When As incorporated on the Se sublattice (site 4 of 6) in MoSe3TeW in P3m1 (site fraction 1/18) is calculated with PBE+D3(BJ), the unit-cell edge length a is 3.333 angstrom, the cell parameter along the c axis is 25.76 angstrom, the doped-site bond distance d_avg, averaged over the 3 nearest neighbours is 2.526 angstrom and the relative change in volume per atom is -0.420 %. When a sheet of HfZrS4 in P21/m (2 layers) is calculated with PBE+D3(BJ), the average nearest-neighbor distance ⟨dNN⟩ is 2.544 angstrom, the distance between the outermost atomic planes is 8.694 angstrom and the average spacing between neighboring layers is 5.767 angstrom. We ran PBEsol+D3 on Cs2KRbS6 in Cm and found that its me* is 0.61 m_e. When the (11-20) B4 MgSe surface (4.2 Å slab) is calculated with PBEsol, the E_vac − E_VBM is 6.43 eV.